Formula, System, Method, Remark, Transition level above valence band of amorphous InGa3Zn2O8 (+2/0) [eV]
an O vacancy with added 2 H near the interface of amorphous Al2O3 on amorphous InGa3Zn2O8, 1.1 Å into the amorphous InGa3Zn2O8 from interface 1, TASK, one site in one model; the glass itself may hold the carrier; includes a wider rearrangement of the stack; the same calculation in HSE06 missed its lab check, 2.47